Boltzmann equation in r2SCAN, with Be's mass set to 24.3 run on BeCdSi₂P₄ in I-4, temperature: 300, mass of: Be, mass: 24.3 finished: r2SCAN Boltzmann-transport lattice thermal conductivity κ_lat at 300 K, averaged over x, y and z, with the mass of one element artificially changed = 19.69 W/(m K), lattice thermal conductivity along the most conductive direction at 300 K (BTE, r2SCAN, atomic mass of one element changed) = 20.07 W/(m K), lattice thermal conductivity along the least conductive direction at 300 K (BTE, r2SCAN, one element's atomic mass modified) = 18.92 W/(m K), κ_L,max/κ_L,min at 300 K (r²SCAN, BTE, mass of one element modified) = 1.06, κ_lat (avg., isotopically pure, 300 K, r2SCAN-BTE, mass of one element modified) = 20.26 W/(m K), mean phonon Γ/ω at 300 K (r2SCAN BTE, atomic mass of one species altered) = 0.54 %
r2SCAN+rVV10 run on (100) SiSeS surface in P2₁/c finished: E_vac − E_VBM = 6.45 eV
optB86b-vdW run on beta-molybdenum monoboride finished: ρ_calc = 8.58 g/cm³, ΔE vs. competing phases = 10 meV/atom, density of states at the Fermi level = 0.47 per eV per atom; vs measured: density = 8.4 g/cm³ (β)
HSE06 run on CdIn₄P₄S in R3m finished: calculated minimum direct band gap = 1.30 eV, bandgap calculated with spin–orbit coupling (SOC) = 1.26 eV
r²SCAN run on Ni3Mo2O8(TeO3) in C2/m (remark: without LO-TO splitting) finished: highest optical phonon frequency at Γ = 944 cm-1
r²SCAN run on Sc3TaN4 in P2/c, (121) surface finished: surface energy γ = 1.48 J/m2
derived from AMSET without the carriers' screening of phonons (r2SCAN's bands fitted to HSE06's, with spin-orbit coupling), and from the phonons' Boltzmann equation (r2SCAN) run on Na₂PdO₂ in Immm finished: peak p-type ZT at 600 K with the lattice thermal conductivity scaled from 300 K = 0.0345
r2SCANh run on CuNbN2 in R-3m (remark: without LO-TO splitting) finished: highest optical phonon frequency at Γ = 790 cm-1
r²SCAN run on monocalcium silicate (CaSiO₃) in C2/c finished: ρ_calc = 3.09 g/cm³, ΔE vs. competing phases = 41 meV/atom, energy of cohesion = 6.29 eV atom⁻¹; vs measured: CaSiO3 (wollastonite (triclinic), P-1): density = 2.92 g/cm³ (293 K)
r²SCAN run on (100) tetragonal lead(II) tellurite surface finished: E_vac − E_VBM = 5.86 eV
Boltzmann equation in r2SCAN run on GdAgTe₂ in P-42₁m finished: relative coherence contribution to the lattice thermal conductivity at 300 K (BTE, r2SCAN) = 15.82 %, r2SCAN BTE mode-averaged phonon linewidth normalized by frequency at 300 K = 5.96 %
r2SCAN+rVV10 run on MgCd3Se4 in P-43m finished: r2SCAN phonon thermal conductivity in the a direction at 300 K from Boltzmann transport theory = 4.73 W/(m K), b-axis κ_l at T = 300 K obtained by solving the BTE with the r²SCAN functional = 4.73 W/(m K), r2SCAN BTE lattice thermal conductivity along c at 300 K = 4.73 W/(m K), Λ_50 at 300 K (phonon BTE, r2SCAN) = 100.6 nm, r2SCAN-BTE orientationally averaged lattice thermal conductivity at 300 K in the isotopically pure limit = 4.80 W/(m K), 4ph scattering rate Γ_4ph normalised by the total rate for heat-carrying modes at 300 K (BTE with r2SCAN force constants) = 26.0 %
Boltzmann equation in PET-MAD, on a structure that the potential relaxed and DFT didn't run on calcia (CaO), temperature: 600 finished: mean lattice thermal conductivity κ_L at 600 K (BTE, machine learning potential) = 11.66 W/(m K), lattice thermal conductivity along the most conductive direction at 600 K from the Boltzmann transport equation with a machine-learned potential = 11.66 W/(m K), MLIP-BTE phonon thermal conductivity at 600 K, minimised over all directions = 11.66 W/(m K), max-to-min anisotropy ratio of the phonon thermal conductivity at 600 K from BTE calculations with a machine-learned force field = 1.00, average lattice thermal conductivity without isotope scattering at 600 K from the Boltzmann transport equation with a machine-learned interatomic potential = 11.83 W/(m K), mean ratio of phonon linewidth to phonon frequency at 600 K from the Boltzmann equation with MLIP force constants = 4.75 %
r²SCAN run on U2Ru3P in R-3m finished: ρ_calc = 13.78 g/cm³, ΔE vs. competing phases = 35 meV/atom, energy of cohesion = 6.17 eV atom⁻¹, density of states at the Fermi level = 0.66 per eV per atom
r²SCAN run on SrZrGeO₅ in C2/c finished: ε_inf = 3.60, lowest zone-centre optical mode frequency = 52 cm-1, ω_max(Γ) with LO–TO splitting = 852 cm-1, lowest polar phonon frequency = 53 cm-1, Δn(0) = 1.724
r²SCAN run on MgMnSi in P4/nmm finished: maximum local magnetic moment = 3.30 μB, magnetisation μ_0M = 0.00 T, abs(P(E_F)) = 0.00 %, magnetic energy difference ΔE = E_other − E_FM (lowest-energy other order) = -76 meV per magnetic atom
HSE06 run on PdSi₆₄ in P-43m finished: bandgap calculated with spin–orbit coupling (SOC) = 1.10 eV
r2SCANh run on KCaSiO3(OH) in P21 finished: E_form = -2.62 eV atom⁻¹
r2SCAN+rVV10 run on Te₂SO₇ in Pmn2₁ finished: phonon thermal conductivity κ_ph in the direction where it is highest, from the Boltzmann equation with r2SCAN at 300 K = 2.09 W/(m K)
r2SCAN+rVV10 run on Ti2NbZn in Fm-3m, (331) surface finished: vacuum work function = 4.11 eV
perturbation theory (r2SCAN) run on Li2MgGeTe4 in I-4 finished: ε_∞ used in AMSET = 6.1
r²SCAN run on (310) tetragonal iron hemiboride surface in I4/mcm finished: surface energy γ = 2.98 J/m2
phonons alone in r2SCAN, at 300 K run on Ba2CuS3 in Immm finished: r2SCAN electron mean free path at 300 K, including any spin-orbit correction = 11.0 nm, resistivity due to electron-phonon scattering at 300 K = 59.96 micro-ohm cm
Boltzmann equation in the hybrid HSE06 run on magnesium metaborate (MgB₂O₄) in Pbcn, temperature: 300 finished: average lattice thermal conductivity at 300 K (HSE06) = 6.68 W/(m K), LTC in the most thermally resistive direction at 300 K from the phonon Boltzmann equation at the HSE06 level = 3.73 W/(m K), ratio of κ_L along the most conductive direction to that along the least conductive at 300 K (Boltzmann transport, HSE06) = 3.24, average fractional linewidth Γ/ω at T = 300 K from the HSE06 phonon BTE = 2.19 %, ratio of coherences' conductivity κ_C to total lattice thermal conductivity at 300 K (Boltzmann equation, HSE06) = 8.96 %